{"compound": "orthorhombic MgSiN2", "space_group": "Pna21", "system": "partner: Mg(0001), face: (1 0 0)", "method": "a learned potential, on a structure that it relaxed and DFT didn't", "work of adhesion to Mg(0001) by a learned potential, on a structure that it relaxed and DFT didn't [J/m²]": 1.32, "wetting ratio with Mg(0001) by a learned potential, on a structure that it relaxed and DFT didn't": 1.02, "energy of the interface with Mg(0001) by a learned potential, on a structure that it relaxed and DFT didn't [J/m²]": 1.51}
{"compound": "D022 TaAl3", "space_group": "I4/mmm", "system": "partner: Mg(0001), face: (0 0 1)", "method": "a learned potential, on a structure that it relaxed and DFT didn't", "work of adhesion to Mg(0001) by a learned potential, on a structure that it relaxed and DFT didn't [J/m²]": 2.24, "wetting ratio with Mg(0001) by a learned potential, on a structure that it relaxed and DFT didn't": 1.73}
{"compound": "hexagonal Y₃Si₂Te₂", "space_group": "No. 187", "system": "partner: Mg(0001)", "method": "a learned potential, on a structure that it relaxed and DFT didn't", "work of adhesion to Mg(0001) by a learned potential, on a structure that it relaxed and DFT didn't [J/m²]": 1.62}